First-principles data

SiC [P3m1], -3% biaxial strain in the (10-10) plane by r2SCAN => calculated minimum vertical band gap 3.146 eV [expt.: unstrained SiC (3C, F-43m): smallest direct gap 6.0 eV (298 K)]
wurtzite MgTe, biaxially strained by -1.5% in the (0001) plane by PBE => calculated minimum vertical band gap 2.371 eV [expt.: unstrained MgTe (β, wurtzite, P63mc): band gap 3.49 eV (direct)]
Cd$_{2}$Zn$_{2}$Se$_{3}$Te [Cm, #8], biaxially strained by -4.5% in the (001) plane by PBEsol (remark: doubtful: the gap is so narrow that the bands may be crossed or inverted) => calculated minimum vertical band gap 0.117 eV
10H-ZnS, biaxially strained by +3% in the (10$\bar{1}$0) plane by PBE => calculated minimum vertical band gap 1.696 eV [expt.: unstrained ZnS (zincblende, F-43m): band gap 3.66 eV (300 K)]
LaAuO$_{2}$ [R$\bar{3}$m, #166] by PBEsol => calculated minimum vertical band gap 2.571 eV
Mo2SSe3 [P-6m2], -1.5% biaxial strain in the (0001) plane by PBE => calculated minimum vertical band gap 1.079 eV
Sn2Ge2Se3Te [Pm] by rev-vdW-DF2 => calculated minimum vertical band gap 0.633 eV
GeSi2N4 [R3m], +3% uniaxial strain along [0001] by PBE => calculated minimum vertical band gap 2.294 eV
RbPbI$_{2}$Br [Pmmm, #47], p = 1.5 GPa, initial space group Pmmm by GW (G0W0 from PBE) => calculated minimum vertical band gap 3.067 eV
HgPNI2 [Amm2], at 1 GPa by HSE06@PBE => calculated minimum vertical band gap 1.980 eV
layered lithium cobalt oxide [R3̄m] by GW (G0W0 from PBE) => calculated minimum vertical band gap 2.073 eV
Sn$_{3}$S$_{5}$Se, 2D slab by optB88-vdW => calculated minimum vertical band gap 1.151 eV
Cu6TaNbTe8 [P-42m], -1.6% biaxial strain in the (110) plane by PBEsol => calculated minimum vertical band gap 1.147 eV
Li8TiO6 [R-3] by PBE0 => calculated minimum vertical band gap 5.888 eV
MgZn7O8 [Pm], +0.8% uniaxial strain along [010] by HSE06+D4 => calculated minimum vertical band gap 2.655 eV
LuNbO4 [Cmmm] by PBE => calculated minimum vertical band gap 2.310 eV
ordered SnS$_{0.75}$Se$_{1.25}$ [Cm, #8], biaxially strained by -1.5% in the (010) plane by HSE06@PBE => calculated minimum vertical band gap 1.221 eV
wurtzite CdSe by PBE0 => calculated minimum vertical band gap 2.004 eV [expt.: band gap 1.75 eV (hexagonal)]
CsRbMg2Cl6 [P-6m2] by HSE06@PBE => calculated minimum vertical band gap 6.320 eV
Ag$_{4}$SrSe$_{2}$I$_{2}$ [P4/mmm, #123] by HSE06@PBE => calculated minimum vertical band gap 1.944 eV
KNaH$_{2}$S$_{2}$ [Pm, #6], under biaxial strain of -1.5% in the (001) plane, other dimensions fixed by PBE => calculated minimum vertical band gap 2.915 eV
Ga$_{7}$AlP$_{3}$As$_{5}$ [Cm, #8], biaxially strained by +1.6% in the (001) plane by r2SCAN+D3(BJ) => calculated minimum vertical band gap 1.267 eV
Ge$_{2}$SiN$_{4}$ [Cc, #9] by PBEsol => calculated minimum vertical band gap 2.680 eV
Ca$_{3}$SiSe [Imma, #74], biaxially strained by -2% in the (001) plane by HSE06@PBE => calculated minimum vertical band gap 0.908 eV
Ba4Al2TaNbO12 [I4/mmm] by LDA => calculated minimum vertical band gap 0.477 eV
MgO [R$\bar{3}$m, #166], biaxially strained by +1% in the (0001) plane by PBEsol => calculated minimum vertical band gap 3.812 eV [expt.: unstrained MgO (Fm-3m): band gap 7.7 eV (approximate)]
Hf$_{2}$Si$_{3}$C$_{5}$ [P3m1, #156], under biaxial strain of +3% in the (11$\bar{2}$0) plane, other dimensions fixed by PBEsol => calculated minimum vertical band gap 1.117 eV
CdTa2O6 [P42/mnm] by HSE06 => calculated minimum vertical band gap 4.212 eV
LuScO$_{2}$Br$_{2}$ [P4mm, #99] by LDA => calculated minimum vertical band gap 3.606 eV
Zn2SnSe2Te [P3m1], at 1.5 GPa by r2SCAN => calculated minimum vertical band gap 0.827 eV
Ga$_{5}$AlN$_{6}$ [P3m1, #156] by r2SCAN => calculated minimum vertical band gap 2.614 eV
SnSi2O6 [C2] by PBE0@PBE => calculated minimum vertical band gap 6.213 eV